DFT (PBEsol) gives the (100) surface plane of AlGaIn3Sb5 [Imm2] (thickness t = 4.5 Å) a theoretical minimum direct band gap of 0.900 eV.
As measured, AlCu3 (phase not stated) has a formation enthalpy of -16.8 kcal/mol (298 K). PET-MAD-S 1.6 (machine-learned potential) predicts that AlCu3 [P3m1] has a ΔE_f of -0.04 eV atom⁻¹.
hybrid DFT (HSE06) gives the (10-11) surface plane of CuNi [R-3m] (thickness t = 6.4 Å) a magnetic moment per atom of 0.43 μ_B/atom.
PET-OMat-S (machine-learned potential) gives the (110) surface plane of RhIr2La4 [C2/m] (thickness t = 12.2 Å) a γ_surf of 0.83 J/m^2.
rev-vdW-DF2 predicts that the (010) surface of Sc4S5Se [C2/m] (3.7 Å film) has a theoretical electronic band gap of 1.58 eV.
hybrid DFT (HSE06) predicts that the (110) surface of Mg8Pt2Bi3 [Cmmm] (15.3 Å film) has a density of electronic states g(E) within roughly 0.2 eV on either side of the Fermi level of 0.302 states/eV per atom.
N12 predicts that a Cs_Ba center in TaLaBa2O6 [R-3] (7.14% Cs doping) has a theoretical largest energy gap near the Fermi level of 3.803 eV and a theoretical HOMO-LUMO gap of 0.000 eV.
hybrid DFT (HSE06) predicts that the (010) surface plane of Ga4InSb5 [Imm2] (thickness t = 10.9 Å) has an average distance from each atom to its closest neighbor of 2.656 Å, a vertical distance between the film's topmost and bottommost nuclei of 9.255 Å and a shortest nearest-neighbor distance of 2.615 Å.
TPSS gives Ti2Hf2P5 [C2/m] a volume of 18.0 Å3/atom.
vdW-DF3-opt2 predicts that Pd3Nb [P6_3/mmc] has a ΔE_f of -0.43 eV atom⁻¹.
optPBE-vdW gives an In_Mg center in Pd9MoMg2 [P4/mmm] (substitution level 1/8) a density of electronic states g(E) within roughly 0.4 eV on either side of the Fermi level of 0.759 states/eV per atom.
DFT (PBEsol) predicts that V2AuS4 [Imm2] (remark: doubtful: two programs disagree under PBEsol) has an imaginary part of the refractive index at 589 nm of 1.743.